Calculated properties

Task: estimate the DFT (r2SCAN) result for BaFe2Sb2 (space group I4/mmm) (remark: not the ground state; doubtful: it relaxed to a cell whose proportions differ from the given one's by over 8%; without LO-TO splitting).
Answer: highest Γ-point phonon frequency 199 cm⁻¹

Q: What does DFT (r2SCAN) give for Cu3Pt (space group R-3m) (remark: without LO-TO splitting)?
A: The highest Γ-point phonon frequency is 253 cm⁻¹.

Q: What does DFT (PBEsol) give for K2Mg3PbP4 (space group C222) (remark: without LO-TO splitting)?
A: The highest Γ-point phonon frequency is 343 cm⁻¹.

Q: What does MACE-MPA-0 (machine-learned potential) give for KAgZn3O4 (space group Cm) ((010)-plane biaxial strain: +2.4%, cell clamped out of plane) (remark: without LO-TO splitting)?
A: The highest Γ-point phonon frequency is 493 cm⁻¹.

Q: What does PET-OMat-S (machine-learned potential) give for Al4P2AsSb (space group P3m1) (remark: without LO-TO splitting)?
A: The highest Γ-point phonon frequency is 420 cm⁻¹.

Q: What does DFT (r2SCAN) give for La4Se3O4 (space group Amm2) (remark: without LO-TO splitting)?
A: The highest Γ-point phonon frequency is 471 cm⁻¹.

Task: estimate the DFT (r2SCAN) result for BaSiF6 (space group Fm-3m) ((001)-plane biaxial strain: +4.5%, cell clamped out of plane) (remark: without LO-TO splitting).
Answer: highest Γ-point phonon frequency 690 cm⁻¹

Task: estimate the MACE-MPA-0 (machine-learned potential) result for TaMn4Ru (space group F-43m) (+2% biaxial strain in the (111) plane) (remark: without LO-TO splitting).
Answer: highest Γ-point phonon frequency 151 cm⁻¹

Q: What does PET-MAD-S 1.6 (machine-learned potential) give for Mg3BN3 (space group P6_3/mmc) ((0001)-plane biaxial strain: +1.5%, cell clamped out of plane) (remark: without LO-TO splitting)?
A: The highest Γ-point phonon frequency is 1774 cm⁻¹.

Q: What does PET-OMAD-S (machine-learned potential) give for AlB2-type HfB2 (space group P6/mmm) (-1.5% [11-20] uniaxial strain) (remark: without LO-TO splitting)?
A: The highest Γ-point phonon frequency is 801 cm⁻¹.

Q: What does DFT (r2SCAN) give for LiFe2IO6 (space group R3) (in the LiNi2IO6 lattice) (remark: without LO-TO splitting)?
A: The highest Γ-point phonon frequency is 678 cm⁻¹.

Task: estimate the DFT (PBEsol) result for Ag2NaNbSe4 (space group I-42m) (on the lattice of K2NaNbSe4) (remark: without LO-TO splitting).
Answer: highest Γ-point phonon frequency 260 cm⁻¹

Task: estimate the DFT (r2SCAN) result for alpha-YSF (space group P4/nmm) (remark: without LO-TO splitting).
Answer: highest Γ-point phonon frequency 367 cm⁻¹

Q: What does PET-OMAD-S (machine-learned potential) give for TiMo2Si2C5 (space group R3m) (-2% biaxial strain in the (0001) plane) (remark: without LO-TO splitting)?
A: The highest Γ-point phonon frequency is 798 cm⁻¹.

Q: What does DFT (r2SCAN) give for ordered Pt2Si0.5Ge0.5 (space group Imma) (remark: without LO-TO splitting)?
A: The highest Γ-point phonon frequency is 452 cm⁻¹.

Q: What does DFT (PBEsol) give for RhPdCuAl (space group F-43m) (under 12 GPa pressure) (remark: without LO-TO splitting)?
A: The highest Γ-point phonon frequency is 322 cm⁻¹.